DFT results

KNa2VSe4 (space group I-42m), (100) surface, 11.2 Å film by PBEsol -> ionization potential (IP) 5.56 eV